DFT results

According to r2SCAN+rVV10, the etch step (*Ge)2(*SiH)GeH + HCl(g) → (*Ge)2(*SiH)GeCl + H2(g) (HCl replacing H) on Si0.5Ge0.5(100)-(2×1), with one H on each dimer atom (1.22 nm² cell) (remark: one random arrangement of the alloy) has a r(Ge-Cl) at the TS, bond formed of 2.92 Å, a H-H distance at the transition state (a bond that the reaction forms) of 0.83 Å, a Cl-H separation at the saddle point (bond broken in the reaction) of 1.93 Å, a Ge-H separation at the saddle point (bond broken in the reaction) of 1.93 Å and a lower bound on the magnitude of the transition-state imaginary frequency of 557 cm⁻¹.

At the r2SCAN+rVV10 level, the etch step *GeF2 + HCl(g) → *GeF2-Cl + H (on 1 O) (HCl splitting its H-Cl bond) on fluorinated rutile GeO2(110), with 5.6 terminal F and 5.6 bridging F per nm² (at a site with one Ge that starts bonded to O at 1.84, O at 1.84, O at 1.86, O at 1.86, F at 1.92 and F at 1.92 Å, 1.07 nm² cell) (remark: sensitive to the slab's thickness) shows a Ge-Cl distance at the transition state (a bond that the reaction forms) of 2.48 Å and a scissile Cl–H bond length in the transition structure of 1.78 Å.